Computed values

LAK on r²SCAN geometries gives an In atom (bonded to 6 O; 2.56 Å from the defect) at interstitial H (charge +1; as a hydroxyl; nearest metals In at 2.6 Å, In at 2.7 Å, In at 2.8 Å, In at 2.9 Å and In at 2.9 Å) in amorphous-phase In<sub>2</sub>O<sub>3</sub> (remark: such values missed their lab check, which had only other elements; a learned potential made the glass; the sign means little, as η is near 1) a C_Q(¹¹⁵In) of 142 MHz.
LC-ωPBE-D3(BJ)/SMD//B3LYP-D4 gives the oxidation of the Ge–Si bond in the SiGe cluster model Ge(SiH<sub>3</sub>)(OH)<sub>2</sub>-SiH<sub>3</sub> by H<sub>2</sub>O<sub>2</sub> in aqueous solution (1 mol L⁻¹ etchant, stepwise oxidation mechanism, no extra explicit waters) (remark: this method missed its lab check) a ΔG(INT3) vs. separated reactants, bond cleaved with no group replacing it, T = 25 °C of 67.4 kJ mol⁻¹, a Gibbs energy of the fourth transition state relative to the separated reactants (Ge-O forms, O-O breaks and H transfer, 25 °C) of 129.6 kJ/mol and a G(product complex) − G(separated reactants) at 25 °C of -440.4 kJ mol⁻¹.
r²SCAN+rVV10 with PBEsol's Born charges and ε∞ predicts that a (111) superlattice of rock-salt MgO and ZnO (1 and 1 cation planes in turn, stress-free, space group R-3m, pseudocubic axes a ≤ b ≤ c, single domain at 0 K and fixed strain) (remark: not checked against measurements; r2SCAN+rVV10 misses the rise in permittivity seen in real (Be,Mg)O films) has a mean static relative permittivity of 14.6, a static k value (out of plane) of 13.2, a static dielectric constant along a of 14.6, a static κ along the b axis of 14.6 and a zero-frequency relative permittivity for E ∥ c of 14.6.
optB86b-vdW predicts that a bilayer of PtSSe (Se-Pt-S from the bottom) on H-MoTe2 in AbA CaB stacking (registry given bottom first, anions in caps, strained to a shared lattice constant a) (remark: not checked against measurements; sensitive to the choice of valence shells) has a relative stacking energy (AbA BcA set to zero) of 2.78 meV per unit cell and an interlayer spacing d (between the facing atomic planes) of 3.225 Å.
transition-state theory on r²SCAN+rVV10 predicts that the reaction O-H* + Si3H8 → O-SiH2(SiH3)* + SiH4 (first ligand exchange) on amorphous SiO2 with 4.1 OH per nm² (1.45 nm² cell) (remark: this method missed its lab check on barriers; one patch of a glass that a learned potential made) has a decadic logarithm of the rate of passage over the barrier (s⁻¹ per empty site) starting from gas at 1 Torr and 100 °C of -16.2, a decadic logarithm of the rate of passage over the barrier (s⁻¹ per empty site) starting from gas at 1 Torr and 200 °C of -12.8, a decadic logarithm of the rate of passage over the barrier (s⁻¹ per empty site) starting from gas at 1 Torr and 300 °C of -10.6, a decadic logarithm of the rate of passage over the barrier (s⁻¹ per empty site) starting from gas at 1 Torr and 400 °C of -9.0, a lg(k/s⁻¹) for passage over the barrier from the adsorbed state at 100 °C of -12.0 and a lg(k/s⁻¹) for passage over the barrier from the adsorbed state at 200 °C of -6.9.
r²SCAN+rVV10//rev-vdW-DF2 predicts that Ni(dmap)2 adsorbed on Ni/Si-terminated NiSi(111) precovered with 2.6 N(CH3)2 per nm² (1.54 nm² cell, dmap: 1-dimethylamino-2-propoxide) (remark: the same calculation in rev-vdW-DF2 missed its lab check on clean surfaces; the layer rearranges into a higher form than its reference, and a lower one may exist) has an energy of adsorption (negative = exothermic) of -2.84 eV.
HSE06 (relaxed in HSE06) + transition-state theory with r²SCAN prefactors predicts that an O vacancy holding one H in amorphous In-Sn-Zn oxide (In:Sn:Zn = 1:1:1) (mean over sites) (remark: a learned potential made the glass; not checked against measurements; in r2SCAN it would probably ionise first at some sites) has an order of magnitude (log10) of the per-second rate of the lowest-barrier hop from H on metal to hydroxyl at 100 °C, charge +1 of -1.6, an order of magnitude (log10) of the per-second rate of the lowest-barrier hop from H on metal to hydroxyl at 250 °C, charge +1 of 2.6 and an order of magnitude (log10) of the per-second rate of the lowest-barrier hop from H on metal to hydroxyl at 400 °C, charge +1 of 5.1.
r²SCAN with semicore states predicts that a Zn atom (bonded to 4 O at 1.89 to 2.08 Å) in a-InGaZnO (In:Ga:Zn = 5:1:6) (non-defective cell, melt-quench realization 6) (remark: such values missed their lab check; a learned potential made the glass) has a nuclear quadrupole coupling constant C_Q of ⁶⁷Zn of 17.6 MHz.
r²SCAN with HSE06 band edges gives Mn<sub>Ti</sub> in rhombohedral BTO [R3m, rhombohedral] (remark: a further charge may be stable; this method missed its lab check) a maximum stable charge state, q<sub>max</sub> of 3 e and a lowest stable defect charge state of -2 e.
DD-RSH-CAM gives Br<sub>F</sub> in β-yttrium fluoride (Wyckoff 4c, local environment 3 × Y and 8 × F, avg. neighbor distance 2.63 Å) (remark: a charge may not be stable) an emission FWHM at 300 K for electron capture in charge state +1 of 0.76 eV.
harmonic transition-state theory on optB88-vdW//rev-vdW-DF2 gives the Langmuir–Hinshelwood step cyclo[CH(O)CHCHCH<sub>2</sub>CHCH](a) + O(a) → cyclo[CH(O)CHCHCHCHCH](a) + OH(a) over Ir(100) (remark: the same calculation in rev-vdW-DF2 missed its lab check on barriers) a log10(k<sub>f</sub>/s⁻¹) at 200 °C, per site at unit coverages of 3.8, a log10(k<sub>f</sub>/s⁻¹) at 300 °C, per site at unit coverages of 5.5, a log10(k<sub>f</sub>/s⁻¹) at 400 °C, per site at unit coverages of 6.7 and a log10 of the site-normalized backward rate constant in s⁻¹ at unit coverages, 300 °C of 2.0.
HSE06 gives Au diffusing interstitially in rutile germania [P4<sub>2</sub>/mnm, tetragonal] (path: the lowest for long-range travel along one line, charge +3) (remark: not checked against measurements) a lowest eigenvalue of the saddle-point elastic dipole tensor relative to the orientation-averaged ground state (positive for lattice expansion) of -26.8 eV, an intermediate principal value of the saddle-point elastic dipole tensor relative to the orientation-averaged ground state (positive = expansive) of 10.8 eV and a largest eigenvalue of ΔP<sub>ij</sub> = P<sub>ij</sub>(saddle) − ⟨P<sub>ij</sub>(ground state)⟩ averaged over orientations (positive for lattice expansion) of 10.8 eV.